Simulation summary

Task: estimate the r²SCAN+rVV10 result for the band of the O-H stretch of OH bonded to Hf and Si (one mode per cell) at the reacting site after the step O-H* + HfCl4 → O-HfCl3* + HCl on (OH + H)/Si(100)-(2×1) with one pair on every dimer and all pairs oriented alike along the row (1.2 nm² supercell) (remark: the product may have lower forms).
Answer: ⟨d⟩ of the stretching bonds 0.969 angstrom and axial component of the bond's Cartesian interatomic force constant 46.3 eV/Å²